Computed values

Within PET-OMat-S (machine-learned potential), monoclinic Pb4SiGe3 (Pm, monoclinic) is found to have a mean atomic volume of 32 Å³/atom.

tetragonal Fe2CoMn2 (I4mm, tetragonal) was studied in PET-OMat-S (machine-learned potential), where its bulk modulus equals 155 GPa.